DFT results

crystal	symmetry	theory	average electron effective mass [m₀]
LaYAl₂O₆	R32, no. 155	r²SCAN	1.17